Pd-Co-Pt-Ni compound Pd3CoPtNi5 (space group Pm, No. 6), (001)-plane biaxial strain: +3% by SevenNet-l3i5 (machine-learned potential) (remark: doubtful: it relaxed to a cell whose proportions differ from the given one's by over 8%) -> strain energy E_s 9.083 meV atom⁻¹, ⟨σ_∥⟩ (tension positive) 2.946 GPa
SnCdSeTe (space group P21/m, No. 11) by r2SCAN+rVV10 (remark: doubtful: the gap is so narrow that the bands may be crossed or inverted) -> theoretical minimum direct band gap 0.580 eV
copper calcium aluminum selenide (CuCaAlSe3) (space group Cm, No. 8) by HSE06 hybrid DFT -> theoretical minimum direct band gap 1.821 eV
Sn2SSe, sheet, isotropic in-plane strain of +2.25% by GGA-PBEsol -> E_vac − E_VBM 4.6 eV